crystal & space group & system & method & remark & result \\
\hline
zincblende GaAs & F-43m & Si–H complex (Si_Ga–H_i), charge 0, C3v symmetry, local vibrational mode: the highest of 3, mainly a stretch of Si-H & PBEsol at r2SCAN's lattice & - & harmonic vibrational frequency (64-site supercell, single k-point) 1796 cm^-1 \\
regular Si-O bond near the interface of HfO2/SiO2 on Si0.75Ge0.25(001) strained to Si & - & 0.5 Å into the amorphous SiO2 from interface 1, the upper (001) face of Si0.75Ge0.25 against SiO2, total charge 0, reaction: Si-O + H2O → Si-OH + H-O & r2SCAN & one path at one site in one model; not checked against measurements & EIS − E(site⁰) − E(H2O, gas) -1.64 eV; ETS − E(site⁰) − E(H2O, gas) 1.06 eV \\
hydroxylated monoclinic HfO2(-111) surface (2.3 terminal OH/nm², 2.3 bridging OH/nm²) & - & S atom (bonded to 2 H, and to Hf of the surface; donating an H bond to O) of intact adsorbed H2S, at a coverage of 0.76/nm² & HSE06 ΔSCF on r2SCAN+rVV10 geometries & its lab check passed, but had no case like this & S 2p3/2 XPS binding energy referred to the vacuum level of the surface before adsorption and calibrated to a single measured peak 168.46 eV \\
tetragonal (P42/nmc) HfO2:V,N with V at a cation-site fraction of 6.25% and N at an anion-site fraction of 3.12% & - & stress-free, Hf30V2O62N2 SQS supercell, one configuration & LDA & not checked against measurements & pseudocubic lattice parameter, shortest axis 5.002 Å; intermediate pseudocubic lattice constant 5.004 Å; longest edge of the pseudocubic cell 5.121 Å \\
amorphous phase of SiO2 & - & one N2 molecule, single-cell bottleneck in a ring containing 7 silicon and 7 oxygen atoms, center-to-nearest-atom distance 2.23 Å in the pristine glass, closest approach 2.54 Å between N and O & rev-vdW-DF2 on r2SCAN+rVV10 geometries & not checked against measurements; a learned potential made the glass & percolation barrier for permeation through the glass, measured from the free gas 0.89 eV; migration barrier from the lowest-energy site to the highest saddle point on the most favorable path through the glass 1.09 eV \\
a-InGaO (In:Ga = 1:5) & - & O atom (bonded to 1 In and 2 Ga; 2.71 Å from the defect) at interstitial H (charge +1; as a hydroxyl; nearest metals Ga at 2.3 Å, Ga at 2.4 Å, Ga at 2.5 Å, Ga at 2.8 Å and Ga at 3.4 Å) & HSE06 on r2SCAN geometries & such values missed their lab check; a learned potential made the glass; includes a lasting rearrangement of the glass & ¹⁷O quadrupolar coupling constant C_Q 4.82 MHz \\
amorphous Ga2O3 & - & O atom (bonded to 3 Ga; 3.06 Å from the defect) at an O vacancy (charge +2; the missing O was bonded to 3 Ga; nearest metals Ga at 1.9 Å, Ga at 2.0 Å, Ga at 2.1 Å, Ga at 2.7 Å and Ga at 2.9 Å) & HSE06 on r2SCAN geometries & such values missed their lab check; a learned potential made the glass & ¹⁷O quadrupolar coupling constant C_Q 5.63 MHz \\
O-covered Ir(111) (0.25 ML, fcc sites, 2×2) & - & C atom (in C9H15Pt; bonded to 3 H and Pt; 4.0 Å above the adsorbate-free surface's top heavy atom; one of 2 alike) of the adsorbed product of the step Pt(MeCp)Me3 → C9H15Pt* + H* (Pt(MeCp)Me3 dissociates at a C-H bond of the ring's methyl), at a coverage of 0.98/nm² & r2SCAN ΔSCF on r2SCAN+rVV10 geometries & its lab check passed, but had no case like this; the product may have lower forms; a charge-transfer final state, so the main line may lie higher & BE(C 1s) relative to the Fermi edge with single-line experimental calibration 283.91 eV \\
hexagonal Ru & P6_3/mmc & randomly placed Si atoms on Ru sites, defect-to-lattice-site ratio 12.0:100, frozen ions, orientationally averaged & LDA + Kubo-Greenwood on PBEsol geometries & not checked against measurements & ρ0 72.6 μΩ-cm; residual resistivity per unit defect concentration 6.1 μΩ cm per % of sites \\
clean W(110) surface & - & reaction Hf(NEtMe)4 → C12H31HfN4* + H* (by C-H scission; Hf(NEtMe)4 = tetrakis(ethylmethylamido)hafnium) at a full inhibitor layer of ethanol (bound by EtOH → C2H5O* + ½ H2; 6.7 per nm²), A = 1.48 nm² per cell & rev-vdW-DF2//r2SCAN+rVV10 & not checked against measurements; an unconfirmed saddle; the inhibitors move aside, over an unknown barrier & ETS relative to the separated reactants 2.05 eV; transition-state energy relative to the adsorbed state 2.70 eV; ΔETS = ETS(with inhibitor) − ETS(without inhibitor), best site on each surface 4.87 eV \\
InGaZnO4 (amorphous) & - & O atom (bonded to 1 In and 3 Zn; 2.63 Å from the defect) at an O vacancy (charge 0; the missing O was bonded to 1 In and 3 Zn; nearest metals Zn at 1.6 Å, In at 1.7 Å, Zn at 1.8 Å, Zn at 2.8 Å and Zn at 3.3 Å) & r2SCAN & not checked against measurements; a learned potential made the glass; includes a lasting rearrangement of the glass; with the core hole its sign may differ & initial-state O 1s core-level shift (CLS) from the mean O binding energy in the defect-free film -0.05 eV; O 1s binding energy shift in the initial-state approximation, relative to the same atom without the defect -0.08 eV \\
pair of neutral Se and I atoms in vacuum & - & b = 0 trajectory on the lowest electronic state found, as a function of relative translational energy & scalar-relativistic LDA & not checked against measurements & classical turning point at 1 eV 1.909 Å; classical turning point at 3 eV 1.839 Å; classical turning point at 10 eV 1.684 Å; classical turning point at 30 eV 1.470 Å; classical turning point at 100 eV 1.182 Å; classical turning point at 300 eV 0.921 Å \\
gas-phase reaction Mo(CO)5 + Si(NH2)4 → MoH(NHSi(NH2)3)(CO)5 & - & second reactant: a molecular model of an amino group; surface modeled: silicon nitride & transition-state theory with Eckart tunneling on PW6B95-D3(BJ)//ωB97X-D3(BJ) & not checked against measurements; the pair has a much lower bound form, so the molecule may stay on the site instead & log10(k∞/cm³ molecule⁻¹ s⁻¹) at 100 °C -28.6; log10(k∞/cm³ molecule⁻¹ s⁻¹) at 200 °C -25.7; log10(k∞/cm³ molecule⁻¹ s⁻¹) at 300 °C -23.7; log10(k∞/cm³ molecule⁻¹ s⁻¹) at 400 °C -22.4 \\
the aqueous conversion of C6H9NO6 (singlet, protonated at amine N and carboxyl O ×2) to C6H9NO6 (singlet, closed by a hydrogen bond from an acidic OH to another of its oxygens, protonated at carboxyl O ×3) & - & ligand, in any protonation state: nitrilotriacetate & ωB97M-V/SMD//B3LYP-D4 with 12 explicit outer waters and a learned potential's vibrations & not checked against measurements; unsure by about 10 kJ/mol; a structure keeps a stray imaginary mode & standard Gibbs energy change (ΔG°, 25 °C) 10.0 kJ mol⁻¹ \\
gaseous (tert-butylimido)tris(diethylamido)tantalum (Ta(NtBu)(NEt2)3) & - & N atom (bonded to 2 C and Ta; one of 3 alike), isolated molecule & r2SCAN+rVV10 & - & bond distance R(N–C) 1.46 Å; bond distance R(N–Ta) 2.00 Å \\
orthorhombic BaSn & Cmcm & r2SCAN-relaxed structure, c < a < b & PBEsol + Boltzmann transport with a constant mean free path & the same calculation in r2SCAN missed its lab check; the mean Hall coefficient's sign depends on the scattering that is assumed; so anisotropic that a polycrystal's value can lie far from the mean & ordinary Hall effect (OHE) coefficient in a weak a-axis magnetic field at 295 K (negative for electrons) -31.7 ×10⁻¹⁰ m³/C; low-field Hall coefficient R0 for H ∥ b at T = 295 K 14.0 ×10⁻¹⁰ m³/C; ordinary part of the weak-field Hall coefficient at 295 K for H//c (RH < 0 if electron-like) -31.2 ×10⁻¹⁰ m³/C; ordinary Hall effect (OHE) coefficient averaged over orientations at 295 K (weak field, negative for electrons) -16.3 ×10⁻¹⁰ m³/C \\
a-GaZnO (Ga:Zn = 5:1) & - & Ga atom (bonded to 5 O at 1.84 to 2.11 Å), no defects, quench #1 & r2SCAN & such values missed their lab check; a learned potential made the glass & C_Q(⁷¹Ga) 13.5 MHz; ηQ 0.79 \\
cubic Cu & Fm-3m & Cl_i diffusion, p(Cl2) = 1 bar, dilute-solution approximation, compound formation neglected & r2SCAN + harmonic transition-state theory & not checked against measurements; the small cell strains the interstitial, raising its energy; the small cell strains the saddle, raising its energy & base-10 logarithm of the permeability in atoms per meter per second at 100 °C -41.8; base-10 logarithm of the permeability in atoms per meter per second at 400 °C -15.2; base-10 logarithm of the permeability in atoms per meter per second at 800 °C -2.9 \\
pair of neutral F and Cd atoms in vacuum & - & lowest-energy spin-unrestricted solution found & scalar-relativistic CCSD(T) & unlike r2SCAN's & excess of α over β electrons at an interatomic distance of 0.25 Å 1; excess of α over β electrons at an interatomic distance of 0.3 Å 1 \\
(0001) face of beta-Si3N4 bearing 6.0 NH2 and 6.0 NH species per square nanometre & - & surface N atom (bonded to H and Si, and to Si of the adsorbate; level with the adsorbate-free surface's top heavy atom) beside the adsorbed product of the step N-H* + N-SiCl3* → (N)2SiCl2* + HCl (earlier: SiCl4 binds at N-H and loses Cl as HCl), at a coverage of 0.67/nm² & HSE06 ΔSCF on r2SCAN+rVV10 geometries & its lab check passed, but had no case like this; the product may have lower forms & N 1s XPS binding energy referred to the vacuum level of the surface before adsorption and calibrated to a single measured peak 401.92 eV; ΔBE(N 1s) vs. the substrate peak 1.48 eV \\
amorphous In-Ga oxide (In:Ga = 2:1) & - & In atom (bonded to 4 O; 3.23 Å from the defect) at an O vacancy holding two H (charge +2; as one H on metal and a hydroxyl; the missing O was bonded to 3 In and 1 Ga; nearest metals In at 2.1 Å, Ga at 2.1 Å, In at 2.4 Å, In at 2.6 Å and In at 3.3 Å) & r2SCAN & such values missed their lab check, which had only other elements; a learned potential made the glass; the sign means little, as η is near 1 & QCC C_Q for In-115 93 MHz; ηQ 0.98 \\
amorphous InGaZnO_x (In/Ga/Zn molar ratio 2/2/1) & - & O atom (neighbours In at 2.08 Å (which has 5 O), In at 2.08 Å (6 O), In at 2.11 Å (5 O); 2.6 Å from the defect) at interstitial H (charge -1; as H on metal; nearest metals In at 1.9 Å, In at 2.0 Å, Ga at 2.6 Å, Ga at 3.1 Å and In at 3.1 Å) & r2SCAN ΔSCF & not checked against measurements; a learned potential made the glass; usually not the lowest form at this charge; without the cell's charged background, about 0.2 eV higher per unit of positive charge & O 1s chemical shift in binding energy, referenced to the average of all O sites in the defect-free film -0.59 eV \\
amorphous Al2O3 with 7.2 OH per nm² & - & reaction O-[C4H12NSi]* + MoCp2H2 → O-MoH(C5H5)2* + [C4H12NSi]H (MoCp2H2 = bis(cyclopentadienyl)dihydridomolybdenum) at a full inhibitor layer of bis(dimethylamino)dimethylsilane (bound by SiMe2(NMe2)2 + H* → SiC4H12N* + C2H7N; 1.8 per nm²), 1.11 nm² cell & optB88-vdW//r2SCAN+rVV10 & not checked against measurements; one patch of a glass that a learned potential made; the separated products may be too high; the slab has a lower form & reaction energy between isolated reactants and isolated products 1.87 eV \\
hexagonal InN & P6_3mc & threading edge (a-type) dislocation, 1/3⟨11-20⟩ dislocation on (1-100), line parallel to [0001], energetically preferred core among those found, dipole separation 19 Å & HSE06 on r2SCAN geometries & not checked against measurements; a filled level lies in the conduction band, which a lone core would probably empty & E/L (core + elastic) 1.660 eV/Å \\